Relaxed structures from a DFT study of Zn on Al's site near the interface of amorphous Al2O3 on amorphous InGa3Zn2O8

They can include metastable forms and reference structures, such as a clean host or a free molecule. Learned potentials proposed many of the starting structures, and made any amorphous part.

A periodic cell (Al51Ga30In10O158Zn21, charge +1), relaxed in r2SCAN:
270
Lattice="11 0 0 0 11 0 0 0 25.3497" pbc="T T T"
Ga 8.36 3.886 0.213
O 5.539 7.033 0.219
O 7.906 9.488 0.206
O 0.262 9.933 0.293
In 2.441 3.858 0.428
Zn 3.592 0.695 0.696
Zn 7.633 0.411 0.785
Ga 9.58 9.102 0.935
Ga 5.433 5.005 0.969
O 3.615 5.457 1.139
Ga 3.19 7.277 1.071
O 8.916 5.441 1.154
In 10.909 6.17 1.243
O 1.386 7.73 1.244
O 5.673 3.096 1.271
O 8.934 2.8 1.62
O 2.932 2.283 1.7
Zn 10.879 2.849 1.736
O 3.264 10.123 1.747
O 0.337 0.97 1.788
Zn 1.402 9.851 1.922
O 6.26 0.312 2.188
O 8.982 10.557 2.166
O 0.739 4.455 2.328
O 9.785 7.802 2.341
Ga 5.991 2.027 2.681
O 5.914 5.54 2.72
Zn 8.224 6.424 2.719
O 3.909 7.784 2.723
O 7.078 8.014 2.731
Ga 10.262 0.374 3.218
Zn 8.62 3.7 3.263
Ga 5.561 7.288 3.391
In 7.284 9.96 3.442
Ga 2.791 2.002 3.483
Ga 3.839 9.861 3.455
O 0.36 9.828 3.625
O 7.257 2.446 3.946
O 4.611 2.524 3.898
Zn 4.759 4.562 3.914
O 0.907 6.708 3.869
Ga 10.677 8.067 3.953
Ga 1.232 4.797 4.079
O 2.861 0.332 4.159
O 9.981 1.86 4.312
O 8.599 5.28 4.274
Zn 2.738 7.127 4.334
O 5.422 9.662 4.363
O 1.728 2.946 4.593
O 3.081 5.219 4.652
O 8.635 10.662 4.91
O 2.966 8.889 5.016
Ga 8.27 1.51 5.219
O 5.197 7.186 5.194
Zn 1.604 10.32 5.153
Ga 5.448 2.438 5.6
O 5.868 4.252 5.609
O 9.961 7.984 5.611
O 0.474 4.695 5.816
Zn 10.652 2.909 5.898
Ga 4.622 8.827 5.995
O 6.608 1.108 6.093
In 7.773 4.991 6.221
Zn 4.759 5.824 6.433
O 8.703 2.86 6.509
In 2.391 3.856 6.547
Zn 10.715 6.336 6.587
In 9.098 9.566 6.698
O 0.526 10.281 6.688
O 4.008 2.438 6.755
O 4.512 10.435 6.975
O 7.055 9.147 7.176
O 0.924 2.449 7.445
O 1.333 7.057 7.41
Ga 6.286 10.798 7.416
O 9.172 5.718 7.487
O 3.579 5.089 7.748
O 6.285 5.984 7.654
Zn 1.47 0.572 7.775
O 4.202 8.033 7.787
Ga 0.835 8.731 7.772
O 8.826 0.238 8.087
Ga 4.417 1.923 8.465
In 8.032 2.218 8.508
O 10.096 8.817 8.459
O 6.11 1.188 8.691
Zn 2.846 6.695 8.703
Ga 3.84 9.784 8.668
In 6.171 7.813 8.773
O 3.131 0.725 8.885
O 2.006 9.529 8.889
Ga 5.462 4.824 8.98
O 7.133 3.999 9.12
Ga 0.371 2.735 9.226
Zn 8.779 5.128 9.266
O 9.655 3.223 9.542
O 5.505 9.731 9.572
O 0.246 0.866 9.701
O 4.493 3.304 9.665
O 1.612 3.962 9.817
Ga 9.579 10.939 9.796
Ga 9.498 7.908 9.931
O 4.859 6.302 9.966
O 7.773 7.324 9.977
Zn 1.907 0.038 10.368
O 10.052 6.229 10.385
Zn 6.297 0.25 10.559
O 8.204 1.017 10.562
O 2.074 6.934 10.586
Ga 3.075 3.356 10.828
O 9.808 9.479 10.982
In 0.739 5.397 11.194
O 3.029 9.795 11.281
O 2.453 1.745 11.487
In 9.169 2.6 11.681
Zn 7.875 6.307 11.736
Ga 4.472 6.356 11.772
Ga 2.21 8.29 11.861
O 5.322 1.032 12.044
O 3.545 4.677 12.042
O 0.019 3.529 12.06
O 8.217 4.457 12.133
O 6.111 6.896 12.414
Zn 3.685 0.164 12.5
O 10.3 1.046 12.796
Ga 1.073 1.548 12.763
Ga 9.882 9.119 12.842
O 3.511 7.474 12.944
O 8.537 7.84 12.957
O 0.659 8.342 12.979
O 0.685 5.655 13.293
Ga 6.2 1.868 13.388
O 1.978 0.046 13.462
Ga 6.778 8.246 13.527
O 8.046 2.109 13.613
O 6.004 3.679 13.662
Al 0.184 4.066 13.837
Zn 4.118 4.121 13.765
Al 7.85 4.09 13.823
O 6.603 10.042 13.758
O 1.404 2.785 14.025
Al 0.745 7.08 14.268
O 9.745 10.028 14.435
Ga 9.474 0.943 14.57
O 9.564 4.019 14.579
O 7.53 5.606 14.785
Al 3.779 7.507 14.773
O 4.233 5.712 14.996
O 5.548 1.365 15.102
O 5.795 7.623 15.074
O 3.416 9.304 15.067
Al 2.047 10.474 15.101
O 2.137 6.833 15.268
O 10.38 7.294 15.327
Al 6.518 10.852 15.293
O 3.338 3.438 15.512
Al 5.907 5.797 15.607
Al 8.819 6.503 15.707
Al 1.544 2.513 15.801
O 8.108 0.375 15.904
O 10.599 1.905 15.87
O 0.872 4.302 15.854
Al 2.574 5.151 15.854
Al 9.998 9.005 15.943
O 2.356 0.943 16.025
O 0.74 9.657 16.02
Al 4.851 2.705 16.15
O 8.31 8.223 16.067
Al 9.902 3.577 16.362
O 5.88 4.133 16.466
O 5.793 9.822 16.503
Al 6.636 8.224 16.712
Al 4.128 9.363 16.702
O 8.194 2.883 16.934
O 9.086 5.197 16.915
O 4.158 7.661 17.04
O 6.766 6.385 17.159
Al 7.412 4.435 17.326
Al 8.083 1.224 17.46
O 4.412 1.946 17.642
O 2.691 5.315 17.605
Al 1.242 9.628 17.744
O 3.006 10.196 17.656
O 1.666 2.576 17.754
Al 2.791 1.026 17.889
O 10.294 9.128 18.087
O 10.444 3.479 18.183
Al 2.983 6.988 18.162
O 1.517 7.97 18.23
O 6.651 0.648 18.331
Al 1.332 4.34 18.356
O 6.959 8.567 18.436
O 9.473 0.819 18.484
Al 0.043 1.809 18.521
O 1.029 0.215 18.566
O 0.258 5.737 18.607
Al 9.589 5.066 18.928
Al 7.37 6.863 18.895
Al 10.873 7.45 18.939
O 7.63 4.783 19.049
O 9.115 6.876 19.063
Al 5.229 1.587 19.193
Al 6.501 10.093 19.34
Al 9.557 10.243 19.342
O 3.5 0.954 19.662
O 4.891 9.357 19.75
O 3.559 6.824 19.812
O 5.992 2.967 20.115
O 2.048 4.238 20.085
O 6.082 6.466 20.062
O 0.611 1.901 20.23
O 8.052 10.046 20.237
Al 1.133 0.147 20.455
Al 6.309 4.731 20.466
O 5.819 0.513 20.627
O 2.272 9.729 20.638
O 9.916 4.702 20.654
O 0.291 7.526 20.668
Al 5.037 7.823 20.694
O 10.575 10.332 20.744
Al 3.928 10.528 20.681
Al 3.046 5.519 20.863
Al 1.424 3.027 21.251
Al 6.662 1.893 21.452
Al 0.125 5.849 21.507
Al 1.829 8.136 21.548
O 4.496 4.751 21.566
O 6.357 8.485 21.772
O 8.361 2.302 21.949
O 7.335 4.775 21.906
O 1.863 6.243 21.941
Al 7.702 9.541 21.908
O 3.726 8.05 21.999
Al 8.994 4.165 22.107
O 1.13 0.416 22.255
O 2.813 2.456 22.267
O 0.491 3.935 22.401
O 4.019 10.907 22.51
Al 10.741 10.201 22.564
Al 4.235 3.416 22.7
O 9.233 9.084 22.689
O 9.906 6.041 22.77
O 7.217 0.072 22.87
O 5.701 2.425 22.854
O 0.92 8.845 23.047
Al 2.585 0.831 23.055
Al 8.527 1.325 23.449
Zn 6.746 5.752 23.391
Al 9.378 7.499 23.519
Al 5.502 10.941 23.535
Al 4.223 8.187 23.633
O 10.058 0.497 23.864
O 9.307 3.775 23.93
Al 0.066 3.998 24.067
O 7.748 7.229 24.072
O 5.091 6.663 24.175
O 5.462 9.303 24.242
O 4.114 3.564 24.457
O 2.142 0.591 24.709
Al 5.784 2.63 24.793
O 2.894 8.149 24.756
Al 1.066 8.444 24.812
O 5.131 0.943 24.918
O 7.594 1.899 24.861
O 6.644 4.446 24.915
O 0.951 5.193 25.002
O 10.336 7.732 25
Al 6.763 8.334 24.959
O 0.53 2.63 25.118
Al 0.426 0.783 25.227

A periodic cell (Al51Ga30In10O158Zn21, charge +1), relaxed in r2SCAN:
270
Lattice="11 0 0 0 11 0 0 0 25.3497" pbc="T T T"
Ga 8.375 3.916 0.167
O 5.591 7 0.204
O 7.92 9.48 0.21
In 2.424 3.856 0.333
O 0.31 9.998 0.292
Zn 3.595 0.751 0.705
Zn 7.607 0.403 0.772
Ga 5.434 4.993 0.949
Ga 9.61 9.158 0.947
O 3.617 5.442 1.111
O 8.934 5.484 1.098
Ga 3.199 7.259 1.07
O 5.667 3.087 1.247
In 10.929 6.226 1.291
O 1.417 7.786 1.279
O 8.908 2.843 1.59
Zn 10.859 2.948 1.649
O 0.325 1.072 1.737
O 2.921 2.344 1.69
O 3.29 10.176 1.756
Zn 1.435 9.861 1.917
O 6.26 0.323 2.192
O 8.99 10.599 2.159
O 0.669 4.513 2.379
O 9.789 7.848 2.367
Ga 5.996 2.044 2.673
O 5.916 5.536 2.701
Zn 8.243 6.442 2.689
O 3.928 7.797 2.702
O 7.084 8.025 2.733
Ga 10.289 0.45 3.161
Zn 8.621 3.722 3.247
Ga 5.57 7.283 3.371
In 7.294 9.97 3.438
Ga 2.777 2.051 3.469
Ga 3.861 9.925 3.462
O 0.365 9.893 3.609
O 4.609 2.547 3.885
O 7.258 2.469 3.936
Zn 4.739 4.581 3.892
O 0.909 6.76 3.896
Ga 10.688 8.129 3.968
Ga 1.222 4.84 4.101
O 2.86 0.385 4.159
O 9.976 1.882 4.305
O 8.599 5.305 4.254
Zn 2.753 7.166 4.298
O 5.433 9.715 4.381
O 1.727 2.985 4.604
O 3.08 5.258 4.652
O 8.603 10.682 4.926
O 2.972 8.929 4.994
Zn 1.607 10.361 5.146
Ga 8.268 1.532 5.207
O 5.202 7.215 5.176
Ga 5.434 2.47 5.592
O 5.857 4.281 5.592
O 9.982 8.03 5.631
O 0.474 4.725 5.84
Zn 10.652 2.933 5.888
Ga 4.622 8.851 5.983
O 6.606 1.16 6.106
In 7.765 5.016 6.198
Zn 4.75 5.851 6.411
O 8.701 2.893 6.49
In 2.386 3.873 6.56
Zn 10.71 6.365 6.594
In 9.087 9.594 6.696
O 0.549 10.306 6.695
O 4.005 2.456 6.761
O 4.503 10.456 6.979
O 7.048 9.171 7.193
O 0.914 2.468 7.446
Ga 6.279 10.824 7.387
O 9.148 5.763 7.472
O 1.306 7.08 7.457
O 6.275 6.004 7.642
O 3.587 5.109 7.746
Zn 1.481 0.604 7.775
O 4.197 8.049 7.767
Ga 0.829 8.766 7.787
O 8.832 0.273 8.06
Ga 4.418 1.929 8.467
In 8.014 2.23 8.477
O 10.086 8.893 8.491
O 6.103 1.179 8.7
Zn 2.855 6.724 8.697
Ga 3.837 9.793 8.668
In 6.164 7.822 8.773
O 3.124 0.742 8.9
O 2.012 9.532 8.917
Ga 5.438 4.838 8.955
O 7.111 4.007 9.101
Ga 0.351 2.744 9.23
Zn 8.761 5.137 9.241
O 9.627 3.226 9.519
O 5.474 9.711 9.605
O 0.241 0.873 9.703
O 4.489 3.311 9.666
O 1.617 3.962 9.798
Ga 9.586 10.917 9.76
Ga 9.489 7.917 9.932
O 4.848 6.312 9.958
O 7.769 7.32 9.976
O 10.059 6.235 10.348
Zn 1.899 0.051 10.383
O 8.202 0.984 10.548
Zn 6.291 0.231 10.561
O 2.099 6.949 10.598
Ga 3.071 3.357 10.827
O 9.802 9.479 10.995
In 0.754 5.42 11.145
O 3.004 9.814 11.319
O 2.446 1.764 11.527
In 9.131 2.567 11.65
Zn 7.863 6.292 11.732
Ga 4.456 6.359 11.764
Ga 2.211 8.297 11.886
O 5.317 1.025 12.045
O 10.996 3.515 11.957
O 3.527 4.681 12.042
O 8.239 4.448 12.148
O 6.101 6.88 12.41
Zn 3.682 0.168 12.527
O 10.3 1.083 12.827
Ga 1.081 1.561 12.811
Ga 9.871 9.1 12.844
O 3.508 7.465 12.961
O 8.528 7.821 12.955
O 0.654 8.327 12.992
O 0.628 5.638 13.263
Ga 6.189 1.863 13.391
O 1.971 0.068 13.497
Ga 6.767 8.228 13.527
O 8.035 2.105 13.616
O 5.995 3.674 13.654
Al 0.068 4.044 13.671
Zn 4.114 4.129 13.763
Al 7.841 4.072 13.831
O 6.597 10.024 13.757
O 1.305 2.857 14.071
Al 0.728 7.046 14.262
O 9.744 10.016 14.432
Ga 9.468 0.936 14.586
O 9.572 4.012 14.593
O 7.527 5.585 14.792
Al 3.767 7.483 14.796
O 4.236 5.694 15.012
O 5.538 1.349 15.099
O 5.799 7.604 15.077
O 3.392 9.287 15.065
Al 2.025 10.459 15.126
O 2.12 6.776 15.253
O 10.369 7.269 15.324
Al 6.512 10.837 15.291
O 3.322 3.418 15.501
Al 5.908 5.775 15.617
Al 8.812 6.478 15.723
Al 1.491 2.499 15.843
O 8.103 0.355 15.905
O 10.585 1.887 15.895
Al 2.586 5.122 15.887
Al 9.989 8.981 15.934
O 2.328 0.935 16.032
O 0.719 9.634 16.04
O 0.892 4.269 16.141
O 8.308 8.205 16.072
Al 4.833 2.684 16.151
Al 9.915 3.568 16.397
O 5.875 4.107 16.471
O 5.784 9.806 16.498
Al 6.631 8.208 16.71
Al 4.117 9.357 16.694
O 8.191 2.854 16.929
O 9.08 5.175 16.926
O 4.14 7.652 17.01
O 6.764 6.363 17.165
Al 7.413 4.4 17.333
Al 8.084 1.199 17.467
O 4.393 1.911 17.635
O 2.739 5.314 17.628
O 2.981 10.17 17.648
O 1.644 2.51 17.806
Al 1.216 9.592 17.771
Al 2.766 0.995 17.902
O 10.292 9.089 18.124
O 10.395 3.44 18.246
Al 1.302 4.328 18.247
Al 2.995 6.984 18.167
O 6.647 0.615 18.331
O 1.509 7.933 18.252
O 6.959 8.544 18.432
O 9.463 0.788 18.504
O 1.01 0.174 18.6
Al 0.033 1.784 18.572
O 0.236 5.701 18.648
Al 7.365 6.841 18.898
Al 9.575 5.03 18.99
Al 10.865 7.413 18.981
O 7.624 4.734 19.059
O 9.101 6.841 19.101
Al 5.213 1.54 19.177
Al 6.502 10.061 19.346
Al 9.56 10.215 19.363
O 3.496 0.905 19.661
O 4.894 9.318 19.748
O 3.59 6.821 19.804
O 2.054 4.217 20.028
O 5.983 2.912 20.099
O 6.085 6.433 20.058
O 8.051 10.008 20.249
O 0.599 1.869 20.277
Al 1.135 0.114 20.478
Al 6.268 4.691 20.452
O 5.803 0.456 20.618
O 2.27 9.69 20.643
O 0.281 7.478 20.712
Al 5.043 7.789 20.697
Al 3.926 10.48 20.689
O 9.86 4.707 20.754
Al 3.06 5.483 20.801
O 10.572 10.31 20.77
Al 1.468 3.024 21.219
Al 6.627 1.827 21.429
O 4.513 4.709 21.503
Al 0.19 5.786 21.559
Al 1.843 8.102 21.565
O 6.378 8.423 21.773
O 8.34 2.193 21.906
O 7.298 4.707 21.893
O 1.938 6.234 21.914
Al 7.72 9.479 21.915
Al 8.883 3.958 22.043
O 3.749 8.056 22.005
O 2.853 2.42 22.212
O 1.155 0.369 22.277
O 0.62 3.99 22.38
O 4.027 10.877 22.523
Al 10.759 10.177 22.583
Al 4.254 3.393 22.662
O 9.259 9.049 22.701
O 5.71 2.391 22.837
O 7.214 0.01 22.872
Al 2.607 0.834 23.048
O 10.22 6.041 23.014
O 0.935 8.821 23.069
Al 8.51 1.247 23.441
Zn 6.782 5.742 23.369
Al 9.469 7.492 23.569
Al 4.246 8.162 23.639
Al 5.504 10.903 23.551
O 9.275 3.788 23.841
O 10.064 0.489 23.853
Al 0.01 4.278 23.978
O 7.81 7.202 24.044
O 5.126 6.642 24.162
O 5.491 9.268 24.249
O 4.126 3.556 24.414
O 2.154 0.713 24.711
O 7.599 1.875 24.833
Al 5.796 2.617 24.772
O 2.92 8.146 24.767
Al 1.094 8.475 24.838
O 5.142 0.929 24.919
O 6.65 4.43 24.889
Al 6.811 8.302 24.941
O 0.481 2.77 25.043
O 0.991 5.295 25.046
O 10.354 7.802 25.07
Al 0.428 0.882 25.194

A periodic cell (Al51Ga30In10O158Zn21, net moment 1 μB), relaxed in r2SCAN:
270
Lattice="11 0 0 0 11 0 0 0 25.3497" pbc="T T T"
Ga 8.36 3.931 0.215
O 7.848 9.421 0.266
O 0.272 9.921 0.306
In 2.483 3.883 0.436
O 5.512 7.142 0.531
Zn 7.56 0.355 0.749
Zn 3.591 0.694 0.69
Ga 5.491 5.171 0.934
Ga 9.567 9.1 0.938
Ga 3.381 7.319 1.007
O 3.638 5.455 1.185
O 8.949 5.475 1.155
In 10.965 6.191 1.248
O 1.485 7.721 1.22
O 5.682 3.142 1.265
O 8.941 2.838 1.613
O 2.933 2.281 1.696
Zn 10.885 2.877 1.7
O 0.337 1 1.769
O 3.278 10.128 1.755
Zn 1.435 9.709 1.915
O 6.248 0.322 2.205
O 8.977 10.559 2.168
O 0.752 4.465 2.336
O 9.837 7.805 2.338
Ga 6.002 2.057 2.652
Zn 8.275 6.415 2.744
O 5.967 5.528 2.76
O 3.934 7.814 2.761
O 7.184 8.003 2.97
Ga 10.287 0.382 3.172
Zn 8.63 3.699 3.266
Ga 5.593 7.275 3.386
Ga 2.793 2.001 3.474
Ga 3.852 9.871 3.464
In 7.282 9.993 3.476
O 0.372 9.831 3.612
O 4.615 2.529 3.89
Zn 4.748 4.558 3.866
O 0.923 6.717 3.885
O 7.259 2.443 3.952
Ga 10.688 8.075 3.966
Ga 1.245 4.809 4.082
O 2.864 0.342 4.17
O 9.996 1.845 4.301
O 8.664 5.26 4.3
Zn 2.769 7.134 4.3
O 5.416 9.735 4.414
O 1.733 2.946 4.596
O 3.094 5.214 4.663
O 2.947 8.897 5.035
O 8.629 10.67 4.95
Zn 1.594 10.331 5.142
Ga 8.294 1.518 5.218
O 5.169 7.212 5.196
Ga 5.469 2.456 5.578
O 5.883 4.267 5.601
O 10 7.996 5.637
O 0.499 4.697 5.83
Zn 10.691 2.9 5.867
Ga 4.6 8.841 5.996
O 6.633 1.149 6.125
In 7.79 4.989 6.221
Zn 4.776 5.824 6.408
O 8.739 2.866 6.506
In 2.419 3.856 6.537
Zn 10.729 6.331 6.592
In 9.114 9.573 6.71
O 0.536 10.286 6.696
O 4.034 2.441 6.753
O 4.518 10.44 7.004
O 7.076 9.162 7.219
O 0.944 2.445 7.444
Ga 6.295 10.809 7.392
O 9.176 5.736 7.494
O 1.333 7.048 7.453
O 6.293 6 7.65
Zn 1.501 0.573 7.766
O 3.613 5.086 7.752
O 4.199 8.042 7.803
Ga 0.846 8.733 7.771
O 8.854 0.252 8.095
Ga 4.435 1.917 8.462
In 8.034 2.215 8.49
O 10.109 8.83 8.475
O 6.118 1.165 8.708
Zn 2.868 6.697 8.706
Ga 3.85 9.782 8.693
In 6.173 7.817 8.777
O 3.139 0.735 8.899
O 2.011 9.54 8.894
Ga 5.446 4.827 8.951
O 7.124 3.995 9.086
Ga 0.369 2.734 9.213
Zn 8.773 5.126 9.262
O 9.653 3.224 9.54
O 5.487 9.701 9.633
O 0.245 0.876 9.724
O 4.501 3.297 9.668
O 1.612 3.956 9.82
Ga 9.585 10.939 9.803
Ga 9.503 7.903 9.93
O 4.859 6.296 9.966
O 7.778 7.32 9.981
Zn 1.902 0.041 10.368
O 10.055 6.225 10.389
Zn 6.302 0.235 10.567
O 8.205 1.011 10.573
O 2.09 6.928 10.604
Ga 3.079 3.349 10.823
O 9.802 9.476 10.991
In 0.743 5.392 11.193
O 3.012 9.799 11.295
O 2.457 1.745 11.499
In 9.168 2.598 11.675
Zn 7.867 6.306 11.734
Ga 4.458 6.358 11.768
Ga 2.206 8.289 11.874
O 5.318 1.028 12.049
O 3.538 4.674 12.041
O 0.014 3.528 12.064
O 8.208 4.454 12.129
O 6.101 6.894 12.413
Zn 3.677 0.167 12.506
O 10.295 1.046 12.801
Ga 1.068 1.546 12.763
Ga 9.873 9.115 12.846
O 3.509 7.476 12.957
O 8.528 7.835 12.964
O 0.651 8.34 12.986
O 0.677 5.654 13.293
Ga 6.196 1.865 13.39
O 1.97 0.047 13.472
Ga 6.767 8.241 13.528
O 8.041 2.108 13.613
O 5.998 3.676 13.662
Al 0.179 4.065 13.841
Zn 4.114 4.121 13.762
Al 7.843 4.088 13.819
O 6.599 10.038 13.761
O 1.398 2.782 14.026
Al 0.736 7.077 14.271
O 9.736 10.025 14.438
Ga 9.467 0.942 14.57
O 9.555 4.017 14.576
O 7.522 5.608 14.778
Al 3.774 7.509 14.791
O 4.227 5.71 14.996
O 5.543 1.362 15.104
O 5.79 7.621 15.077
O 3.412 9.309 15.074
Al 2.042 10.476 15.111
O 2.128 6.83 15.268
O 10.371 7.294 15.329
Al 6.51 10.847 15.297
O 3.333 3.437 15.509
Al 5.902 5.796 15.606
Al 8.808 6.503 15.707
Al 1.533 2.512 15.802
O 0.862 4.303 15.842
Al 2.565 5.146 15.847
O 8.101 0.373 15.904
O 10.59 1.906 15.868
Al 9.992 9.005 15.95
O 2.349 0.948 16.028
O 0.729 9.662 16.025
O 8.304 8.224 16.071
Al 4.843 2.703 16.152
Al 9.886 3.575 16.362
O 5.874 4.132 16.463
O 5.786 9.815 16.503
Al 6.634 8.223 16.72
Al 4.12 9.365 16.714
O 8.182 2.877 16.932
O 9.072 5.194 16.907
O 4.133 7.657 17.02
O 6.757 6.383 17.156
Al 7.404 4.431 17.329
Al 8.07 1.22 17.464
O 4.408 1.946 17.644
O 2.674 5.31 17.595
O 2.986 10.2 17.65
O 1.655 2.581 17.752
Al 1.228 9.635 17.754
Al 2.783 1.031 17.897
Al 2.96 6.983 18.146
O 10.281 9.133 18.088
O 10.431 3.481 18.18
O 1.499 7.97 18.22
O 6.642 0.633 18.326
Al 1.313 4.344 18.354
O 6.949 8.557 18.445
O 9.464 0.824 18.482
Al 0.032 1.814 18.523
O 1.013 0.225 18.566
O 0.239 5.739 18.587
Al 9.577 5.066 18.94
Al 7.356 6.851 18.905
Al 10.858 7.448 18.941
O 7.625 4.782 19.047
O 9.102 6.875 19.063
Al 5.229 1.573 19.197
Al 9.549 10.251 19.347
Al 6.489 10.084 19.364
O 3.497 0.954 19.658
O 4.851 9.365 19.69
O 3.547 6.813 19.784
O 6.053 6.448 20.045
O 6.011 2.941 20.107
O 2.02 4.246 20.074
O 0.593 1.913 20.231
O 8.053 10.059 20.238
Al 1.108 0.161 20.465
Al 6.278 4.713 20.472
O 5.815 0.493 20.622
Al 5.014 7.83 20.643
O 2.236 9.748 20.609
O 9.915 4.704 20.662
O 0.283 7.523 20.663
Al 3.906 10.514 20.678
Al 3.035 5.518 20.846
O 10.558 10.338 20.754
Al 1.413 3.038 21.252
Al 6.661 1.871 21.468
O 4.479 4.701 21.493
Al 0.122 5.854 21.53
Al 1.817 8.157 21.539
O 6.351 8.512 21.67
O 7.327 4.78 21.891
O 1.87 6.259 21.933
O 3.7 8.131 21.923
Al 7.695 9.541 21.911
O 8.359 2.299 21.962
Al 8.977 4.186 22.122
O 1.115 0.424 22.261
O 2.801 2.457 22.252
O 0.504 3.968 22.403
O 4.014 10.925 22.496
Al 10.725 10.197 22.579
Al 4.231 3.412 22.691
O 9.215 9.072 22.704
O 9.878 6.053 22.769
O 7.201 0.071 22.867
O 5.704 2.443 22.851
O 0.914 8.852 23.039
Al 2.579 0.836 23.052
Zn 6.664 5.774 23.346
Al 8.521 1.326 23.465
Al 5.484 10.883 23.543
Al 9.328 7.489 23.555
Al 4.243 8.073 23.561
O 4.913 6.438 23.737
O 10.047 0.481 23.875
O 9.316 3.777 23.934
Al 0.077 3.986 24.074
O 7.694 7.212 24.096
O 5.462 9.223 24.18
O 4.097 3.517 24.445
O 2.148 0.574 24.704
O 2.919 8.143 24.696
Al 5.778 2.64 24.806
Al 1.097 8.433 24.799
O 5.154 0.914 24.923
O 7.589 1.889 24.873
O 6.658 4.47 24.904
O 0.961 5.183 25.004
O 10.345 7.731 25.001
O 0.547 2.618 25.101
Al 6.671 8.242 25.056
Al 0.438 0.771 25.241
